First-principles data

MoW₃Os₂Te₈ (P1); PET-OMAD-S (machine-learned potential); formation energy per atom -0.05 eV per atom